DFT results

We ran r2SCAN+rVV10 on a surface Rh atom (bonded to 9 Rh, and to C and Co of the adsorbate; 0.2 Å above the adsorbate-free surface's top heavy atom; one of 2 alike) beside intact adsorbed CoCp2 on uncovered (111) face of rhodium (at a coverage of 1.01/nm²) (remark: partly dissociated, with a bond stretched by over 18%; includes a rearrangement of the slab) and found that its minimum bond distance r_min(Rh–Rh) is 2.64 Å, its largest bond length d(Rh–Rh) is 2.80 Å, its rhodium–carbon bond distance to the adsorbate is 2.23 Å and its rhodium–cobalt bond distance to the adsorbate is 2.54 Å.